Computed values

Formula & Symmetry & Method & Remark & Result \\
\hline
Pt2Ga & Pmma & DFT (r2SCAN) & - & formation enthalpy -0.57 eV per atom \\
HoAl3C3 & P63/mmc & DFT (r2SCAN) & 4f levels left out & first-order pressure coefficient of the electronic gap -10.4 meV/GPa; calculated band-gap deformation potential dE_g/d ln V 1.77 eV; calculated hydrostatic deformation potential of the lowest direct gap (dE/d ln V) 1.93 eV; bulk modulus 170 GPa \\
Ca$_2$(O$_2$)F$_5$ & Cmmm & DFT (r2SCAN) & - & cell volume per atom 15.5 Å^3/atom \\
Mg$_{14}$CdZnO$_{16}$ & P4/mmm & r²SCAN shifted to the HSE06 gap & - & direct optical absorption onset E$_{onset}$ at 1 μm⁻¹ 5.77 eV; calculated offset of the absorption onset above the band gap 1.21 eV; direct optical absorption onset E$_{onset}$ at 10 μm⁻¹ 6.27 eV; coefficient of direct absorption for 589 nm light 0.00 per μm; limiting efficiency of a 0.5-micrometre-thick solar cell based on the direct absorption spectrum 0.0 % \\
SrRuPH & P4/nmm & hybrid DFT (HSE06) & - & calculated E$_{gap}$ 0.00 eV \\
TaCoGe & Pnma & DFT (r2SCAN) & - & Ta 5d electron count per atom (filled states) 4.1; DOS-weighted average of E − E$_F$ over occupied Ta 5d states -2.95 eV; Co 3d electron count per atom (filled states) 8.0; DOS-weighted average of E − E$_F$ over occupied Co 3d states -1.97 eV; Ge 4s electron count per atom (filled states) 1.3; DOS-weighted average of E − E$_F$ over occupied Ge 4s states -10.22 eV \\
YGaAl4 & Immm & DFT (r2SCAN) & - & DOS(E$_F$) 0.37 per eV per atom \\
NpHCl$_5$ & C2/c & r²SCAN+rVV10 & - & cell volume per atom 26.0 Å^3/atom \\